Simulation summary

Ba2AgGe2Si (Fmmm) by r²SCAN => L* value 72, a* coordinate in CIELAB color space -3, CIE 1976 b* coordinate 4, metric chroma C*_ab 5
C10H6Cu3N16O4 (P2_1/c) by r2SCAN+rVV10 => mean atomic volume 10.8 A^3/atom
VInF2 (R-3m) by r2SCAN+U+rVV10 => plasma frequency 5.92 eV, root-mean-square Fermi velocity 12.2 ×10⁵ m/s, bulk resistivity × electron mean free path 18.9 ×10⁻¹⁶ Ω m², lowest free-carrier plasma energy 0.46 eV, largest intraband plasma frequency 7.24 eV, figure of merit ρλ along the optimal transport axis 12.7 ×10⁻¹⁶ Ω m²
C15H21NO2 (P-1) by r2SCAN+rVV10 => average Bader charge of C 0.14 e, average Bader charge of H 0.07 e, average Bader charge of O -1.22 e, average Bader charge of N -1.28 e
CrMo4Nb5 (P4/mmm) by r²SCAN => ρλ along the worst axis 11.9 ×10⁻¹⁶ Ω m²
PuU2Rb3S6 (C2/m) by r2SCAN+rVV10 => n(Rb 4p) per atom summed over filled states 6.0, barycentre of the filled part of the Rb 4p band referenced to the Fermi energy -12.46 eV, n(U 6d) per atom summed over filled states 2.0, n(U 5f) per atom summed over filled states 3.1, barycentre of the filled part of the U 5f band referenced to the Fermi energy -0.66 eV, n(Pu 6d) per atom summed over filled states 2.0
Ca4Li3KCl12 (Im-3) by r2SCAN+rVV10 => V_zz at the K nucleus 0.00 ×10²¹ V/m², V_zz at the Li nucleus 0.21 ×10²¹ V/m², η of the EFG at Li 0.11, Li quadrupolar coupling constant C_Q (absolute value) 0.201 MHz, highest zero-field quadrupole resonance frequency of the Li nuclei 0.101 MHz, V_zz at the Ca nucleus 0.33 ×10²¹ V/m²
Hf3TiSi4 (Pm) by r²SCAN => heat of formation -0.83 eV/atom
IrNaCs2H6 (P-3m1) by r2SCAN shifted to the HSE06 gap + SOC => zero-frequency electronic refractive index 1.74, ε_inf 3.03, refractive index at 589 nm 1.78, double refraction at long wavelengths 0.014, birefringence at a wavelength of 589 nm 0.015, ν_d 25
Zn2Ir2Mo (Cmmm) by r²SCAN => ε′(633 nm) -4.4, absorptive part ε_2 of the complex permittivity for 633 nm light 31
AuIrBa4I2 (P2/m) by r2SCAN+rVV10 => imaginary part of the dielectric constant due to interband transitions at 3 eV 5.4, imaginary part of the dielectric constant due to interband transitions at 5 eV 5.3
C22H34Cu2I2O4S4 (C2/m) by r2SCAN+rVV10 => ratio of bulk modulus to shear modulus 1.77, v_l 3.41 km/s, transverse wave speed c_T 1.94 km/s, mean sound speed 2.15 km/s, Debye temperature 298 K, amorphous limit of the lattice thermal conductivity 0.87 W/m·K